At the PBEsol level, a silver substitutional (AgNb) in columbium (Nb) in #229 (remark: this method makes the host too soft in shear; this method missed its lab check) shows a slope of the formation energy with tensile biaxial strain in the (110) plane of 6 meV/% and a slope of the formation energy with tensile strain under uniaxial stress along [100] of 4 meV/%.